DFT results

In₃Ga₂AlP₆ (Pm), [010], [100] shear strain component = +4.5% / HSE06@PBE / calculated band gap: 1.77 eV
MoW₃NiSi₇ (Pmm2) / r²SCAN / density of states N(E) averaged over approximately E_F ± 0.4 eV: 0.503 states/eV per atom
Al8Sb7As (Fmm2) / PBEsol (remark: without LO-TO splitting) / highest phonon wavenumber at q = 0 (without LO–TO splitting): 341 cm⁻¹
MgHg₃S₄ (R3m), +2% strain applied along the [11̄00] axis / TM (remark: doubtful: the gap is so narrow that the bands may be crossed or inverted) / calculated minimum direct band gap: 0.141 eV
Ca₂Rh₃Pt (R3̄m), under 2.5 GPa pressure / r²SCAN / average volume per atom: 17.6 Å³/atom
Cr₈InGa (P4/m), [110], [001] shear strain component = +1.5% / PBEsol+DMFT / max. long-lived d moment (PM state): 0.227 Bohr magnetons / largest equal-time local magnetic moment of any d shell: 2.017 Bohr magnetons / mass enhancement m*/m: 1.338
Li₂AlH₅ (P4/mmm) / SevenNet-l3i5 (machine-learned potential) (remark: doubtful: the cell is unstable against strain in DFT) / c11: 90.61 GPa / c12: 4.95 GPa / c13: 16.40 GPa / c33: 114.9 GPa / c44: -32.51 GPa
aluminum arsenide (I4/mmm) / WC / calculated band gap: 0.00 eV; vs experiment: AlAs (F-43m): band gap 2.23 eV
CuCdF5 (C2/m) / SevenNet-0 (machine-learned potential) / compression modulus: 35 GPa
CdGa₄P₄Se (R3m) / r²SCAN / average electron effective mass: 0.15 m₀
Au2In4Sb (I4mm) / LDA / density of states N(E) averaged over approximately E_F ± 0.2 eV: 0.394 states/eV per atom
BaCa₃Ge₄O₁₂ (Pm), -3.6% (100) biaxial strain, out-of-plane dimension fixed / r²SCAN / calculated band gap: 2.63 eV
V₅Ta (P6̄2m) / SevenNet-0 (machine-learned potential) / c11: 165.7 GPa / c12: 230.6 GPa / c13: 162.4 GPa / c33: 201.0 GPa / c44: 8.70 GPa
CaAlCuS₃ (Cmcm) / MACE-MPA-0 (machine-learned potential) (remark: without LO-TO splitting) / highest phonon wavenumber at q = 0 (without LO–TO splitting): 327 cm⁻¹
InAl₃O₆ (C2/m) / SevenNet-0 (machine-learned potential) / formation energy: -2.60 eV/atom
Ti2Ru4Ni2Al3Si (I4mm), -2% biaxial strain in the (001) plane / PBEsol / density of states N(E) averaged over approximately E_F ± 0.4 eV: 0.430 states/eV per atom / strain energy: 14.71 meV per atom / average in-plane stress (tensile positive): -8.972 GPa
YBiIn₂O₆ (P6̄m2) / HSE06 / formation energy: -2.02 eV/atom
Ca₂V₃O₈ (C2/m), (001) in-plane biaxial strain of -0.75% / PBEsol+DMFT / max. long-lived d moment (PM state): 0.991 Bohr magnetons / largest equal-time local magnetic moment of any d shell: 1.562 Bohr magnetons
HgSnSTe (P4/mmm) / PET-MAD-S 1.6 (machine-learned potential) / shear modulus (VRH average): 21.70 GPa / polycrystalline Young's modulus (Hill): 56.97 GPa / c11: 62.55 GPa / c12: 37.82 GPa / c13: 34.57 GPa / c33: 138.8 GPa
cesium tetrafluoroargentate(III) (P4/mmm) / SCAN / average volume per atom: 18.3 Å³/atom
NaTaO₂ (P6₃/mmc) / RPA@r2SCAN (remark: doubtful: it includes the strain energy of another functional's geometry) / formation energy: -2.43 eV/atom
Au₂In₂Bi (P3̄m1), at the lattice parameters of Au₂In₂Sb / LDA (remark: doubtful: the k-mesh, or the interpolation on it, may be too coarse) / density of states N(E) averaged over approximately E_F ± 0.2 eV: 0.381 states/eV per atom
CuNi₂In (I4̄m2) / AM05 / density of states N(E) averaged over approximately E_F ± 0.2 eV: 0.610 states/eV per atom / average Fermi velocity: 4.690 10⁵ m/s
calcium indate (Fd3̄m) / PBEsol / shear modulus (VRH average): 39.06 GPa / polycrystalline Young's modulus (Hill): 106.7 GPa / c11: 160.9 GPa / c12: 117.8 GPa / c44: 58.11 GPa